PBEsol+DMFT gives Rh substituting for Ti in Ti3InN (Pm-3m) (1 in 24) a maximum PM-phase persistent d-shell moment of 0.376 μ_B and an instantaneous d-shell moment (maximum over sites) of 1.649 μ_B. PBEsol+DMFT predicts that the (100) KSmPdO3 surface (C2/m) (6.3 Å film) has a maximum PM-phase persistent d-shell moment of 0.000 μ_B and an instantaneous d-shell moment (maximum over sites) of 0.859 μ_B. PBEsol+DMFT gives RuCo4Cu9 (P-6m2) (remark: doubtful: differences from other cells or methods may come from unequal k-meshes, smearings or other settings) a maximum PM-phase persistent d-shell moment of 0.961 μ_B and an instantaneous d-shell moment (maximum over sites) of 1.620 μ_B. PBEsol+DMFT gives paramontroseite vanadium dioxide (Pnma) a maximum PM-phase persistent d-shell moment of 0.704 μ_B and an instantaneous d-shell moment (maximum over sites) of 1.586 μ_B.